Computed values

crystal & space group & case & functional & density of states at the Fermi level [states/eV per atom] & mean Fermi velocity [10⁵ m/s] \\
\hline
ZrN & Fm$\bar{3}$m, #225 & at a pressure of 9 GPa & AM05 & 0.315 & 10.75 \\